Calculated properties

Within r2SCAN, S impurity at a Σ19 [11̄0](331) symmetric tilt GB in fcc Cu (substituting for Cu on the boundary plane, one solute atom per 1.11 nm²) (remark: this method missed its lab check) is found to have a segregation energy from a substitutional site in bulk Cu (negative if bound) of -0.64 eV.